Computed values

Within r2SCAN+rVV10, AuAlSe2 in P-4m2, No. 115 is found to have a formation energy from the elements of -0.3 eV per atom.